DFT results

Formula & Symmetry & System & Functional & Remark & Result \\
\hline
monoclinic In$_{2}$GeS$_{4}$ & #12 & free carriers (electrons) & r2SCAN+SOC & The undoped crystal's own electrons and holes change the coefficient by 10 μV/K or more up to 10¹⁹ per cm³ at 900 K, and the second set's often at heavier doping and lower temperature too. Those values hang on the gap, and on giving electrons and holes the same relaxation time. r2SCAN usually makes a gap too narrow. HSE06 gives these bands a gap of 1.15 eV & S at carrier concentration 1e+18 cm⁻³ and T = 600 K -559 μV K⁻¹; S at carrier concentration 1e+19 cm⁻³ and T = 600 K -366 μV K⁻¹; S at carrier concentration 1e+20 cm⁻³ and T = 600 K -190 μV K⁻¹; S at carrier concentration 1e+21 cm⁻³ and T = 600 K -61 μV K⁻¹ \\
monoclinic Ba(IO$_{3}$)$_{2}$ & #15 & holes & r2SCAN+SOC & - & S at carrier concentration 1e+18 cm⁻³ and T = 600 K 764 μV K⁻¹; S at carrier concentration 1e+19 cm⁻³ and T = 600 K 566 μV K⁻¹; S at carrier concentration 1e+20 cm⁻³ and T = 600 K 368 μV K⁻¹; S at carrier concentration 1e+21 cm⁻³ and T = 600 K 177 μV K⁻¹ \\
jeremejevite (Al$_{6}$(BO$_{3}$)$_{5}$F$_{3}$) & - & holes & r2SCAN+SOC & The holes are so heavy that they may hop rather than move in bands, which the calculation assumes & S at carrier concentration 1e+18 cm⁻³ and T = 600 K 823 μV K⁻¹; S at carrier concentration 1e+19 cm⁻³ and T = 600 K 624 μV K⁻¹; S at carrier concentration 1e+20 cm⁻³ and T = 600 K 426 μV K⁻¹; S at carrier concentration 1e+21 cm⁻³ and T = 600 K 230 μV K⁻¹ \\
monoclinic NaY(PO$_{4}$)F & #12 & holes & r2SCAN+SOC & The holes are so heavy that they may hop rather than move in bands, which the calculation assumes & S at carrier concentration 1e+18 cm⁻³ and T = 600 K 856 μV K⁻¹; S at carrier concentration 1e+19 cm⁻³ and T = 600 K 658 μV K⁻¹; S at carrier concentration 1e+20 cm⁻³ and T = 600 K 460 μV K⁻¹; S at carrier concentration 1e+21 cm⁻³ and T = 600 K 263 μV K⁻¹ \\
perovskite SrHfS$_{3}$ & #62 & holes & HSE06+SOC & - & S at carrier concentration 1e+18 cm⁻³ and T = 600 K 577 μV K⁻¹; S at carrier concentration 1e+19 cm⁻³ and T = 600 K 381 μV K⁻¹; S at carrier concentration 1e+20 cm⁻³ and T = 600 K 202 μV K⁻¹; S at carrier concentration 1e+21 cm⁻³ and T = 600 K 92 μV K⁻¹ \\
cubic ordered ZnSe$_{0.25}$S$_{0.75}$ & #215 & free carriers (electrons) & r2SCAN+SOC & - & S at carrier concentration 1e+18 cm⁻³ and T = 600 K -370 μV K⁻¹; S at carrier concentration 1e+19 cm⁻³ and T = 600 K -184 μV K⁻¹; S at carrier concentration 1e+20 cm⁻³ and T = 600 K -58 μV K⁻¹ \\
γ-GeSe & #186 & free carriers (electrons) & HSE06+SOC & - & S at carrier concentration 1e+18 cm⁻³ and T = 600 K -131 μV K⁻¹; S at carrier concentration 1e+19 cm⁻³ and T = 600 K -238 μV K⁻¹; S at carrier concentration 1e+20 cm⁻³ and T = 600 K -215 μV K⁻¹; S at carrier concentration 1e+21 cm⁻³ and T = 600 K -83 μV K⁻¹ \\
hexagonal Tl$_{3}$AsO$_{4}$ & #173 & holes & r2SCAN+SOC & - & S at carrier concentration 1e+18 cm⁻³ and T = 600 K 717 μV K⁻¹; S at carrier concentration 1e+19 cm⁻³ and T = 600 K 519 μV K⁻¹; S at carrier concentration 1e+20 cm⁻³ and T = 600 K 321 μV K⁻¹; S at carrier concentration 1e+21 cm⁻³ and T = 600 K 131 μV K⁻¹ \\